Calculated properties

compound & space group & case & method & remark & result \\
\hline
CoPd4Al5 & P4/mmm & (110) surface, t_film = 6.3 Å & HSE06 & doubtful: it includes the strain energy of another functional's geometry & surface formation energy 1.46 J m⁻² \\
SnMoSe4 & Cm & isolated sheet, layer count 1 & HSE06 & - & work function 5.65 eV \\
TiMnFeCo & F-43m & (110) surface, t_film = 6.1 Å & r2SCAN & doubtful & nearest-neighbor distance averaged over all atoms 2.478 Å; slab thickness d between the centres of the outermost atoms 4.365 Å; smallest interatomic separation 2.440 Å \\
γ-ZrH & P42/mmc & (101) surface, 5.4 Å film & PBEsol & - & work function 3.96 eV \\
WAu4 & I4/m & - & r2SCAN & - & formation energy 0.45 eV atom⁻¹ \\
NaTaOCl4 & C2/m & isolated sheet, 2-layer stack & r2SCAN+D3(BJ) & doubtful: the cells may differ in a second way, such as a distortion that only some of them made, so their differences needn't come from the stated change & CBM depth below vacuum 4.81 eV \\
Au5Cu2 & C2/c & - & r2SCAN & - & smallest interatomic separation 2.681 Å \\
Ti3TaCo4Si4 & Pmm2 & - & HSE06 & - & formation energy -0.25 eV atom⁻¹ \\
ZrGaAl2 & P4/mmm & Hf incorporated on the Zr sublattice (Hf_{Zr}), site fraction 1/8 & rSCAN & doubtful: it includes the strain energy of another functional's geometry & substitutional energy 0.40 eV \\
KGeF3 & - & film with its surfaces parallel to the (100) planes, thickness t ≈ 14 Å (ordered-cell indices), Cs substitution at the outermost K sites & HISS & - & CBM depth below vacuum 0.59 eV \\
bcc tungsten & - & substitutional La dopant (La_{W}), La doping level: 12.5% & MN15-L & - & DOS within ~0.4 eV of EF 0.563 states/eV per atom \\
NiTi & P21/m & (100) surface, t_film = 8.4 Å & LDA & - & DOS within ~0.2 eV of EF 1.033 states/eV per atom \\
LaCu2F6 & C2/m & (110) surface, 14.7 Å film & HSE06 & doubtful: it includes the strain energy of another functional's geometry & surface formation energy 0.28 J m⁻² \\
CaAg2ZnF8 & C2/m & (010) surface, 10.3 Å film & LDA & - & DOS within ~0.2 eV of EF 0.513 states/eV per atom \\
K2SbBr5 & C2 & (100) surface, t_film = 11.8 Å & rMGGAC & - & CBM depth below vacuum 3.48 eV \\
NbPt6Ni2 & C2/m & - & HSE06 & - & DOS within ~0.2 eV of EF 0.628 states/eV per atom \\
NbAu2 & P6/mmm & (10-10) surface, t_film = 12.0 Å & r2SCAN & - & DOS within ~0.2 eV of EF 0.798 states/eV per atom \\
InGaV2O8 & P2 & - & PBEsol & - & effective mass of electrons 1.91 m_0 \\
CaSc4Ga5 & P4/mmm & - & r2SCAN & - & DOS within ~0.2 eV of EF 0.457 states/eV per atom \\
Ba2CuO4 & I4/mmm & neutral H interstitial, 35-atom cell, from the pure elements & PBEsol & - & formation energy -1.49 eV \\
Y2Pd6B & R-3m & - & PET-MAD-S 1.6 (machine-learned potential) & doubtful & mean atomic volume 16.2 Å3/atom \\
InMnF3 & Ama2 & - & HSEsol & not the ground state & largest on-site spin moment 4.312 μB \\
FePTe & P21/c & (001) surface, 5.5 Å film & LDA & doubtful: it includes the strain energy of another functional's geometry & surface formation energy 1.11 J m⁻² \\
SrScAs & P4/nmm & - & PET-OMat-S (machine-learned potential) & - & minimum optical phonon frequency ω_min at the Γ point (imaginary modes negative) 66.74 cm-1 \\
Cs3Ag3P2 & R-3m & neutral Cs vacancy (V_{Cs}) (14-fold site), cell size N_atoms = 32 & LDA & - & calculated widest band gap in the vicinity of the Fermi level 1.540 eV; calculated gap between the highest occupied and lowest unoccupied levels 0.000 eV \\
Sn3SiS6 & R3 & - & r2SCAN+rVV10 & doubtful: it relaxed to a cell whose proportions differ from the given one's by over 8% & formation energy -0.48 eV atom⁻¹ \\
PuIn & P4/mmm & (101) surface, t_film = 10.5 Å & PBEsol+SOC & - & work function 3.64 eV \\
Hf5Rh4Cu & P4/mmm & - & vdW-DF3-opt2 & - & DOS within ~0.2 eV of EF 0.794 states/eV per atom \\
Ga6N3P2As & Pm & Zn incorporated on the Ga sublattice (Zn_{Ga}) (site 4 of 6), site fraction 1/12 & LDA & - & DOS within ~0.4 eV of EF 0.080 states/eV per atom \\
Ti6Ir5 & Cmmm & neutral Ir vacancy (V_{Ir}) (site 1 of 3), cell size N_atoms = 33 & HSE06 & - & DOS within ~0.4 eV of EF 0.542 states/eV per atom \\
zircon-type BVO & - & Y incorporated on the vanadium sublattice (Y_{V}), site fraction 1/6 & PBEsol & - & calculated widest band gap in the vicinity of the Fermi level 1.662 eV; calculated gap between the highest occupied and lowest unoccupied levels 0.000 eV \\
HfSn2S4Se2 & C2/m & sheet, 3 layers & optB86b-vdW & - & CBM depth below vacuum 5.71 eV \\